Computed values

FePd2Ni5 (space group Pbam), Al substituting for Fe, 1 in 4 by DFT (r2SCAN) -> N(E) within ~0.4 eV of EF 0.887 states/eV per atom, spin polarization near the Fermi level -66.82 %, total magnetic moment per cell 26.4 μ_B, maximum local spin moment 3.244 μ_B
Al5InN3As3 (space group Cm, monoclinic), neutral Al-on-As antisite defect (site 2 of 3), periodic cell with 36 atoms by DFT (PBEsol) -> N(E) within ~0.4 eV of EF 0.136 states/eV per atom